First-principles data

Compound, Case, Functional, Remark, Energy relative to the rutile phase [meV per formula unit]
anatase TiO2 with 2 Y for Ti and 1 W for Ti in 16 formula units, "lowest arrangement found, stress-free", r²SCAN+rVV10, this method missed its lab check; the rutile cell can't hold a distortion that may lower it; these methods wrongly put other TiO2 phases below rutile, 14.4
α-PbO2-type TiO2 with 1 Sc for Ti and 1 V for Ti in 16 formula units, "lowest arrangement found, stress-free", DFT (LDA), the same calculation in r2SCAN+rVV10 missed its lab check; these methods wrongly put other TiO2 phases below rutile; the α-PbO2-type cell's phonons weren't tested, -31.4
V-substituted anatase TiO2 with 4 of the Ti atoms replaced and 1 removed in every 12 formula units, "lowest in energy of the arrangements tried, cell shape and volume relaxed", DFT (LDA), the same calculation in r2SCAN+rVV10 missed its lab check; these methods wrongly put other TiO2 phases below rutile, -24.8
TiO2 in the brookite structure with substitution of 1 Ce for Ti per 16 f.u., at equilibrium lattice parameters, r²SCAN+rVV10, this method missed its lab check; the rutile cell can't hold a distortion that may lower it; these methods wrongly put other TiO2 phases below rutile; the brookite cell's phonons weren't tested, -27.2
anatase TiO2 with 1 Zn_Ti + 1 Zn_i per 8 f.u., "lowest in energy of the arrangements tried, cell shape and volume relaxed", DFT (LDA), the same calculation in r2SCAN+rVV10 missed its lab check; functionals give different forms of the rutile cell; these methods wrongly put other TiO2 phases below rutile, -20.4
anatase TiO2 with 1 Sc for Ti and 1 Cl for O in 16 formula units, "lowest arrangement found, stress-free", DFT-PBEsol, the same calculation in r2SCAN+rVV10 missed its lab check; the rutile cell can't hold a distortion that may lower it; these methods wrongly put other TiO2 phases below rutile, -26.9
P/Li co-substituted anatase TiO2 with 3 P and 1 Li on the Ti sublattice per 16 f.u., "lowest in energy of the arrangements tried, cell shape and volume relaxed", DFT-PBEsol, the same calculation in r2SCAN+rVV10 missed its lab check; the rutile cell can't hold a distortion that may lower it; these methods wrongly put other TiO2 phases below rutile, -28.6
anatase TiO2 with 1 Sc for Ti and 1 P for Ti in 16 formula units, "lowest arrangement found, stress-free", DFT (LDA), the same calculation in r2SCAN+rVV10 missed its lab check; these methods wrongly put other TiO2 phases below rutile, -15.0
α-PbO2-structured TiO2 with 1 Ga_Ti and 1 P_Ti substitutions in 8 formula units, "lowest in energy of the arrangements tried, cell shape and volume relaxed", HSE06 on r²SCAN+rVV10 geometries, the same calculation in r2SCAN+rVV10 missed its lab check; these methods wrongly put other TiO2 phases below rutile; the α-PbO2-type cell's phonons weren't tested, 20.9